Calculated properties

compound & space group & case & theory & remark & result \\
\hline
low-cristobalite SiO2(101) (single-silanol coverage: 4.9 nm⁻²) & - & band of the bend of OH bonded to Si (the lower in wavenumber of 2 such; one mode per cell) at the reacting site after the step Mg-O-H* + Hf(NMe2)4 → Mg-O-Hf(NMe2)3* + HNMe2 (earlier: MgCp2 binds at O-H and loses Cp as CpH, then H2O replaces the grafted group's Cp with OH, releasing CpH), cell covering 1.6 square nanometres & DFT-PBEsol & not checked against measurements; the product may have lower forms; rough, from few k-points & infrared band strength per cell, summed over the two in-plane axes 170 km/mol \\
bare GaAs(111)B surface in its (2×2) phase & - & reaction Ga(C2H5)3(g) → Ga(C2H5)2* + C2H5* (dissociative adsorption) at two atoms of one trimer (bare As and bare As), cell cross-section 1.66 nm² parallel to the surface & r²SCAN+rVV10 & this method missed its lab check on barriers & energy barrier measured from the adsorbed state 1.32 eV; transition-state energy relative to the separated reactants 0.52 eV; overall kinetic barrier (largest cumulative energy climb between any state and a later one) 1.32 eV \\
gaseous Te(NMe2)(OH) & - & name: (dimethylamido)(hydroxo)tellurium & G0W0@ωB97X-D3(BJ)//ωB97X-D3(BJ) & - & binding energy of the occupied level numbered 1 from the HOMO, degenerate sets counted once 8.1 eV \\
clean Al(111) & - & Cl atom (bonded to Al of the surface) of the adsorbed product of the step TaCl5 → TaCl4* + Cl*, adsorbate coverage of 0.91 per nm² & PBEsol ΔSCF on r²SCAN+rVV10 geometries & its lab check passed, but had no case like this; the product may have lower forms & Cl 2p3/2 BE (vs. EF, one-point calibration to experiment) 198.13 eV \\
w-AlN & - & Se on the N site, charge 0, spin 1/2, about Cs symmetry, nucleus: Al with 3 N at 1.88 to 1.89 Å, 1 Se at 2.36 Å and 2 Al at 2.62 to 2.64 Å, with the most spin & DD-PBE0 on HSE06 geometries & the isotropic part lacks core polarization & ²⁷Al Fermi contact coupling A_iso 262 MHz; b(²⁷Al) = (A∥ − A_iso)/2 30.3 MHz \\
ferroelectric Ta2Bi2SrO9 & - & Cu on the Bi site & DFT-r2SCAN & - & d_min(Cu–O), q = +3 1.83 Å; Δr(Cu) from the lattice site, q = +3 0.87 Å; d_min(Cu–O), q = 0 1.82 Å; Δr(Cu) from the lattice site, q = 0 1.17 Å; d_min(Cu–O), q = -1 1.91 Å; Δr(Cu) from the lattice site, q = -1 1.04 Å \\
SiCl4* ⟶ SiCl3* + Cl* on a 9.0 nm⁻² Cl-precovered, Si-terminated CoSi2(111) surface & - & 1.12 nm² of surface per periodic cell & harmonic transition-state theory on rev-vdW-DF2 & this method missed its lab check on clean surfaces' barriers; the barrier may be too high, as the path starts above the reactants' lowest state; the saddle has no imaginary mode on a rigid slab; the surface itself rearranges; the layer rearranges into a higher form than its reference, and a lower one may exist; may include a further rebuilding of the surface; the saddle is mainly another motion than the bond's breaking; may be too fast, as any rise to the separated fragments isn't counted & log10 of the reactive sticking coefficient at 300 °C, neglecting site blocking by the layer -29.7 \\
free-standing Hf0.5Zr0.5O2 slab (parent phase: polar orthorhombic Pca21, orientation: (100), cation layers: 6) & - & polar c axis, layer-by-layer Hf/Zr ordering, 2 adsorbed HF per face per 26 Å² surface unit cell & PBEsol on r²SCAN+rVV10 geometries & not checked against measurements; the bare film is only metastable & adsorption energy per HF relative to the bare film (negative if favorable) -1.879 eV \\
β-Si3N4(0001) (NH2: 6.0/nm², NH: 6.0/nm²) & - & reaction N-GaMe2* + NH3 + NH3 → N-GaMe(NH2)* + CH4 + NH3 (co-reactant's ligand exchange; following N-H* + GaMe3 → N-GaMe2* + CH4; the grafted Ga is bonded to one N and one NH2 of the surface), calculated in a cell of 1.50 square nanometers & transition-state theory on HSE06-D3(BJ)//r²SCAN+rVV10 & r2SCAN+rVV10 missed its lab check on barriers & common logarithm of the rate coefficient in s⁻¹ for reaction from the adsorbed state at T = 100 °C -11.6; common logarithm of the rate coefficient in s⁻¹ for reaction from the adsorbed state at T = 200 °C -6.9; common logarithm of the rate coefficient in s⁻¹ for reaction from the adsorbed state at T = 300 °C -3.8; common logarithm of the rate coefficient in s⁻¹ for reaction from the adsorbed state at T = 400 °C -1.6 \\
reaction TiCpCl3* → TiCl3* + (Cp)* on Al-terminated γ-TiAl(110) precovered with 7.3 CH3 per nm² & - & 1.37 nm² of surface per periodic cell & harmonic transition-state theory on r²SCAN+rVV10//rev-vdW-DF2 & the same calculation in rev-vdW-DF2 missed its lab check on clean surfaces' barriers; the surface itself rearranges; the energy of spin polarization is rev-vdW-DF2's; the layer rearranges into a lower form than its reference; the saddle has no imaginary mode on a rigid slab; the program warned about an electronic state; counts from the reactant's rearranged layer; a lower path may have been missed; DFT didn't follow the whole path; the slab's lower magnetic state isn't used; may be too fast, as any rise to the separated fragments isn't counted & base-10 logarithm of the forward reaction rate constant in s⁻¹ at 200 °C -4.7; base-10 logarithm of the forward reaction rate constant in s⁻¹ at 300 °C -1.5; base-10 logarithm of the forward reaction rate constant in s⁻¹ at 400 °C 0.7 \\
ferroelectric orthorhombic HfO2 & - & Ti on the Hf site complexed with H in an interstitial position, charge -2, spin 1/2, about C1 symmetry, nucleus: O with 2 Hf at 2.05 to 2.07 Å, 1 Ti at 2.08 Å and 1 H at 2.34 Å, 2.08 Å from the atom with the most spin & DFT-HSE06 & the electron may be partly the host's own & ¹⁷O HFC principal value Aii (lowest in magnitude) 1.35 MHz; ¹⁷O A-tensor eigenvalue of intermediate magnitude 3.96 MHz; ¹⁷O HFC principal value Aii (greatest in magnitude) 4.60 MHz; core correction A1c to the ¹⁷O Fermi-contact hyperfine coupling -1.06 MHz \\
N vacancy near the interface of Si3N4 on the polar faces of Al0.25Ga0.75N & - & 1.5 Å into amorphous Si3N4 from interface 1 (metal-polar Al0.25Ga0.75N(0001)/Si3N4), site bonded to 1 Ga and 2 Si & DFT-r2SCAN & one site in one model; shallow levels aren't counted; the defect moves or rebonds away from this site & charge state with minimum formation energy at the Al0.25Ga0.75N VBM 1 e; lowest-energy charge state with the Fermi level at the Al0.25Ga0.75N CBM -1 e \\
clean Ir(111) & - & surface Ir atom (bonded to 9 Ir, and to Ta of the adsorbate; 0.1 Å above the adsorbate-free surface's top heavy atom; one of 2 alike) beside the adsorbed product of the step Ta(NMe2)5 → Ta(NMe2)4* + NMe2*, adsorbate coverage of 0.98 per nm² & r²SCAN+rVV10 & the product may have lower forms & d_min(Ir–Ir) 2.71 Å; d_max(Ir–Ir) 2.79 Å; r(Ir_surf–Ta_ads) 2.70 Å \\
gas-phase reaction of Mo(CH2CHCHCH2)2 with HI giving the oxidative-addition product MoH(CH2CHCHCH2)2I & - & - & collision theory for hard spheres 5 Å across & not checked against measurements; no saddle was found, and the real rate may be far lower; needs a change of spin, so may be far slower; another path, which needs no crossing of spins, may set the rate; may be far slower at low pressure & log10 of the upper limit to the high-pressure rate constant (cm³ molecule⁻¹ s⁻¹) for the singlet pathway at 100 °C -9.6; log10 of the upper limit to the high-pressure rate constant (cm³ molecule⁻¹ s⁻¹) for the singlet pathway at 200 °C -9.6; log10 of the upper limit to the high-pressure rate constant (cm³ molecule⁻¹ s⁻¹) for the singlet pathway at 300 °C -9.5; log10 of the upper limit to the high-pressure rate constant (cm³ molecule⁻¹ s⁻¹) for the singlet pathway at 400 °C -9.5 \\
VSi2 & P6222 & C40 crystal, shear plane (0001), shear direction [-12-10], cell otherwise free to relax & RPBE & - & τ_true at shear strain γ = 1.4% 1.82 GPa; τ_true at shear strain γ = 3.5% 4.54 GPa; τ_true at shear strain γ = 7% 8.98 GPa; τ_true at shear strain γ = 10.5% 13.2 GPa; τ_true at shear strain γ = 14% 17.0 GPa; τ_true at shear strain γ = 17.5% 20.1 GPa \\
surface reaction Al(CH3CH(CH2)CH3)F2(ads) → Al(CH3CH(CH2)CH3)F(ads) + F(ads) on aluminum-terminated NiAl(100) & - & - & harmonic transition-state theory on RPBE//rev-vdW-DF2 & - & base-10 logarithm of the forward reaction rate constant in s⁻¹ at 200 °C 10.1; base-10 logarithm of the forward reaction rate constant in s⁻¹ at 300 °C 10.7; base-10 logarithm of the forward reaction rate constant in s⁻¹ at 400 °C 11.0; log10(k_rev/s⁻¹) at 300 °C, per site at unit coverages 9.3; log10 of the reactive sticking probability at 300 °C 0.0 \\
amorphous gallium-zinc oxide (1:1 Ga:Zn) & - & O atom (bonded to 2 Ga; 3.88 Å from the defect) at interstitial H (charge +1; as a hydroxyl; nearest metals Ga at 2.4 Å, Ga at 2.5 Å, Zn at 2.8 Å, Zn at 2.8 Å and Ga at 3.0 Å) & LAK on r²SCAN geometries & such values missed their lab check; a learned potential made the glass & oxygen-17 quadrupolar coupling C_Q -5.21 MHz \\
amorphous 2:1:2 indium-gallium-zinc oxide & - & O atom (bonded to 1 Ga and 3 Zn; 2.49 Å from the defect) at interstitial H (charge -1; as H on metal; nearest metals In at 1.8 Å, In at 2.2 Å, Ga at 2.7 Å, Zn at 2.8 Å and Ga at 2.9 Å) & LAK on r²SCAN geometries & such values missed their lab check; a learned potential made the glass; usually not the lowest form at this charge; the sign means little, as η is near 1 & oxygen-17 quadrupolar coupling C_Q 3.19 MHz \\
a-SiO2/a-InGaZnO4 stack (model 2) & - & added Cl atom (bonded to 2 Zn at 2.28 to 2.51 Å with an angle of 106°; 3.7 Å into the amorphous InGaZnO4 from the interface) at an O vacancy with added 2 Cl (charge 0; 1.9 Å into the amorphous InGaZnO4 from the interface) in a stack & r²SCAN ΔSCF on HSE06 geometries & atoms' shifts narrowly missed their lab check; one small model of the interface; includes a wider rearrangement of the stack & Cl 2p3/2 core level to amorphous InGaZnO4 VBM energy separation (calibrated to one measured peak) 196.76 eV \\
CH3CH(CH3)OH(a) → CH3C(CH3)OH(a) + H(a) on the Pt(111) facet & - & - & harmonic transition-state theory on r²SCAN+rVV10//rev-vdW-DF2 & the same calculation in rev-vdW-DF2 missed its lab check on barriers; further bonds break past the saddle & base-10 logarithm of the forward reaction rate constant in s⁻¹ at 200 °C 9.3; base-10 logarithm of the forward reaction rate constant in s⁻¹ at 300 °C 10.0; base-10 logarithm of the forward reaction rate constant in s⁻¹ at 400 °C 10.5; log10(k_rev/s⁻¹) at 300 °C, per site at unit coverages 5.7; log10 of the reactive sticking probability at 300 °C 0.0 \\
Ta2C & P-3m1 & dissolved Zn, rich limits set by the pure elements or spontaneous vacancies, ignoring other compounds & PBEsol on r²SCAN geometries & the same calculation in r2SCAN missed its lab check & Q (V_Ta mechanism, equilibrium, Ta-rich, from the most stable site) 8.42 eV; equilibrium activation energy Q for diffusion via Ta vacancies in the C-rich limit, measured from its lowest-energy site 7.42 eV \\
Rh & Fm-3m & random distribution of Ta on the Rh sublattice, N_defects/N_sites = 12.0/100 & DFT-PBEsol & - & root-mean-square displacement of atoms from their ideal lattice positions 0.06 Å; maximum principal strain relative to the perfect crystal at equal volume, in any cell, ±2 percentage points 0.2 % \\
Cu replacing Si at the (114)[1-10] STGB in C11b WSi2 & - & areal solute density 1/0.82 nm⁻² & DFT-r2SCAN & not checked against measurements & solute segregation energy to the free surface of WSi2, substitutional bulk reference, most favourable site on either fracture surface (negative favours segregation) -0.17 eV \\
m-ZrO2 & - & Al on the Zr site complexed with La on the Zr site, charge -1, spin 1/2, about C1 symmetry, nucleus: Zr with 7 O at 2.08 to 2.22 Å, 3.1 Å from the atom with the most spin & r²SCAN on HSE06 geometries & this charge is never the stable one; the isotropic part is numerically unsure by about 3 MHz; the isotropic part lacks core polarization; in a test radical the isotropic part was over 25% off the all-electron value & a_iso(⁹¹Zr) 5.57 MHz \\